Computed values

- amorphous Si3N4 with 4.3 NH2 and 4.3 NH per nm² versus amorphous SiO2 with 4.1 OH per nm², initial uptake of Mo(CO)6 with no inhibitor, precursor at 10 Pa: transition-state theory on rev-vdW-DF2//r2SCAN+rVV10 (no better than guessing on published processes) (remark: this method missed its lab check on sticking probabilities; first steps on ideal surfaces, not a film's selectivity; one patch of a glass that a learned potential made; the slab has a lower form; this approach missed its lab check on selectivity) log10 of the uptake rate on Si3N4 over that on SiO2 (150 °C) -1.6, log10 of the uptake rate on Si3N4 over that on SiO2 (250 °C) -1.3, log10 of the uptake rate on Si3N4 over that on SiO2 (350 °C) -1.0